Calculated properties

substitutional Zn on an Si site near the amorphous SiO2/amorphous InGaZnO4 interface, 5.7 Å deep in the a-SiO2 layer measured from interface 2, bonded to 4 O by HSE06 hybrid DFT (remark: one site in one model; a metastable level; involves a charge at which the stack's own anions bond to each other; this method missed its lab check; includes rebonding) => unrelaxed trap level (-1 → 0, initial-state geometry) above the valence band top of amorphous InGaZnO4 0.38 eV, E_rel (q: -1 → 0, after the vertical transition) 1.67 eV, ΔQ (0/-1) 7.4 amu^½ Å